First-principles data

| formula | space group | case | method | remark | result |
|---|---|---|---|---|---|
| intermetallic Ta<sub>4</sub>Mo<sub>3</sub> | C2/m, no. 12 | - | DFT (r2SCAN) | - | lattice parameter a 10.33 Å; unit-cell parameter b 3.222 Å; unit cell dimension c 7.180 Å; ρ 14.19 g/cm3; mean nearest-neighbour distance 2.752 Å; ∠(a, c) of the conventional cell 97.81 ° |
| GeSiO<sub>4</sub> | Pmmm, no. 47 | neutral vacancy on the O sublattice (next to 3 Si), 48-site supercell, all Δμ = 0 relative to the elemental phases | hybrid DFT (HSE06) | doubtful: it includes the strain energy of another functional's geometry | energy of formation 6.70 eV |
| barium lanthanum niobium oxide Ba<sub>2</sub>LaNbO<sub>6</sub> | C2/m, no. 12 | substitutional Lu on the Ba site, 1 in every 6 substituted | r2SCAN+D3(BJ)-ATM | - | energy of substitution 1.12 eV |
| ScNbC2 | P63/mmc | (11-20) surface, 8.0 Å film | hybrid DFT (HSE06) | - | workfunction 3.47 eV |
| palladium nickel germanide PdNiGe | P4/nmm, no. 129 | substitutional Fe on the Ni site, x_Fe = 25% | DFT (r2SCAN) | - | D(E) averaged from about 0.4 eV below to about 0.4 eV above E<sub>F</sub> 0.336 states/eV per atom; spin polarization around the Fermi energy -42.54 %; total magnetic moment per cell 1.856 Bohr magnetons; highest spin magnetic moment among all atomic sites 2.228 Bohr magnetons |
| AgSnSiP3 | P1 | - | DFT-PBEsol | - | cell volume per atom 21.6 Å3/atom |
| NbW3S3Se5 | Cm | neutral Se vacancy (site 5 of 5), 24-atom cell, from the pure elements | rMS-RPBEl | doubtful: it includes the strain energy of another functional's geometry | energy of formation 2.28 eV |
| Li<sub>2</sub>RaGeSe<sub>4</sub> | I-42m, no. 121 | (100) surface plane, 10.5 Å thick layer | N12-SX | - | calculated bandgap 2.72 eV |
| zirconium titanium nitride Zr<sub>3</sub>TiN | R-3m, no. 166 | substitutional C on the N site, 1 in every 7 substituted | DFT (LDA) | - | D(E) averaged from about 0.4 eV below to about 0.4 eV above E<sub>F</sub> 0.969 states/eV per atom |
| intermetallic Rh<sub>2</sub>Pt<sub>7</sub> | P-31m, no. 162 | - | hybrid DFT (HSE06) | - | D(E) averaged from about 0.4 eV below to about 0.4 eV above E<sub>F</sub> 1.205 states/eV per atom |
| Ta | Im-3m | (311) surface, 3.5 Å film | HSE12s | - | D(E) averaged from about 0.2 eV below to about 0.2 eV above E<sub>F</sub> 1.117 states/eV per atom |
| CsK<sub>2</sub>At<sub>3</sub> | P-3m1, no. 164 | (11-20) surface plane, 10.4 Å thick layer | MS-PBEl | - | E<sub>vac</sub> − E<sub>VBM</sub> 5.12 eV |
| cesium strontium tin selenide Cs<sub>2</sub>SrSn<sub>2</sub>Se<sub>4</sub> | C2/m, no. 12 | (010) surface plane, 4.2 Å thick layer | DFT (r2SCAN) | doubtful: the cells may differ in a second way, such as a distortion that only some of them made, so their differences needn't come from the stated change | electron affinity 2.93 eV |
| In3Ga2P4Sb | R3m | (11-20) surface, 8.2 Å film | PBEsol+D3 | - | E<sub>vac</sub> − E<sub>VBM</sub> 5.00 eV |
| CsC<sub>2</sub>N<sub>2</sub>I<sub>3</sub> | Pmmn, no. 59 | substitutional P on the N site, 1 in every 8 substituted | DFT-PBEsol | doubtful: the cell isn't fully relaxed | energy of substitution 1.68 eV |
| silver chromium tin sulfide Ag<sub>2</sub>Cr<sub>2</sub>SnS<sub>6</sub> | C2/m, no. 12 | (110) surface plane, 10.3 Å thick layer | DFT (r2SCAN) | - | highest spin magnetic moment among all atomic sites 3.014 Bohr magnetons |
| intermetallic Mg<sub>2</sub>TiRh<sub>4</sub>In | P4/mmm, no. 123 | neutral vacancy on the Rh sublattice, 32 atoms per supercell | DFT-PBEsol | - | D(E) averaged from about 0.4 eV below to about 0.4 eV above E<sub>F</sub> 0.307 states/eV per atom |
| Zn<sub>5</sub>Se<sub>3</sub>Te<sub>2</sub> | R3m, no. 160 | (11-20) surface plane, 6.2 Å thick layer | DFT-PBEsol | - | E<sub>vac</sub> − E<sub>VBM</sub> 5.45 eV |
| ZrIrPdAl | F-43m | (110) surface, 4.5 Å film | DFT (LDA) | doubtful: it includes the strain energy of another functional's geometry | surface energy σ 1.74 J m⁻² |
| strontium ruthenium germanide SrRu<sub>2</sub>Ge<sub>2</sub> | I4/mmm, no. 139 | - | DFT-PBEsol | doubtful: it relaxed to a cell whose proportions differ from the given one's by over 8% | cell volume per atom 18.7 Å3/atom |
| CsKLiSb | P21/m | - | r2SCANh | doubtful: it includes the strain energy of another functional's geometry | excess enthalpy over a mechanical mixture of Cmcm K<sub>2</sub>LiSb and Cmcm Cs<sub>2</sub>LiSb -2.968 meV/atom |
| Ta2Se | P4/nmm | sheet, 3 layers | r2SCAN+D3(BJ) | - | workfunction 3.66 eV |
| intermetallic ScTi<sub>3</sub> | Pmmn, no. 59 | (001) surface plane, 15.7 Å thick layer | DFT-PBEsol | - | workfunction 3.47 eV |
| intermetallic InAl<sub>2</sub> | P-3m1, no. 164 | (11-20) surface plane, 6.0 Å thick layer | DFT (r2SCAN) | - | mean nearest-neighbour distance 2.829 Å; film thickness (nucleus to nucleus) 5.147 Å; shortest interatomic distance d<sub>min</sub> 2.714 Å |
| SiGe | R3, no. 146 | neutral vacancy on the Ge sublattice (site 1 of 4), 48-atom supercell, Si-rich conditions | SevenNet-l3i5 (machine-learned potential) | - | energy of formation 2.48 eV |
| chromium manganese ruthenium antimonide CrMnRuSb | F-43m, no. 216 | (110) surface plane, 4.3 Å thick layer | DFT-PBEsol | - | workfunction 4.24 eV |
| CsKCl2F2 | I4mm | neutral Cs vacancy, 30-atom cell | GAM | - | total magnetic moment per cell 1 Bohr magnetons; highest spin magnetic moment among all atomic sites 0.119 Bohr magnetons |
| intermetallic VNi<sub>2</sub>Ga | P4/mmm, no. 123 | - | DFT (LDA) | - | D(E) averaged from about 0.2 eV below to about 0.2 eV above E<sub>F</sub> 0.950 states/eV per atom; mean Fermi speed 3.140 10⁵ m/s |
| TiSnPt2S8 | P3m1 | neutral Pt vacancy (site 2 of 2), 36-atom cell | DFT (r2SCAN) | - | total magnetic moment per cell 2.001 Bohr magnetons; highest spin magnetic moment among all atomic sites 0.442 Bohr magnetons |
| strontium magnesium phosphide Sr<sub>3</sub>MgP | Pm-3m, no. 221 | substitutional As on the P site, 1 in every 8 substituted | hybrid DFT (HSE06) | - | D(E) averaged from about 0.4 eV below to about 0.4 eV above E<sub>F</sub> 0.692 states/eV per atom |
| silver copper manganese selenide AgCu<sub>2</sub>MnSe<sub>4</sub> | I-42m, no. 121 | substitutional Pb on the Ag site, 1 in every 4 substituted | PBEsol+DMFT | - | maximum PM-phase persistent d-shell moment 3.465 Bohr magnetons; highest instantaneous on-site magnetic moment of the d electrons 3.686 Bohr magnetons |
| intermetallic W<sub>2</sub>Mo<sub>3</sub> | I4/mmm, no. 139 | (110) surface plane, 4.4 Å thick layer | DFT (r2SCAN) | - | D(E) averaged from about 0.2 eV below to about 0.2 eV above E<sub>F</sub> 0.915 states/eV per atom |